Computed values

Q: What does AM05 give for B1 HfC?
A: The bulk modulus is 255 GPa.
Measurements on it find a bulk modulus of 241 GPa (298 K).